DFT results

Task: estimate the HSE06 result for a near-interface Si dangling bond backed by three O, SiO2 on Si0.75Ge0.25(110) strained to Si (4.3 Å into the amorphous SiO2 from interface 2, total charge 0, reaction: Si-H + HCl → Si-Cl + H2) (remark: one path at one site in one model; an end point may not be fully relaxed; not checked against measurements).
Answer: relative energy of the transition structure (zero: neutral passivated defect alone + gaseous HCl) 2.30 eV, final-state energy relative to the isolated neutral passivated site and gas-phase HCl -0.24 eV and reaction energy from isolated reactants to isolated products -0.40 eV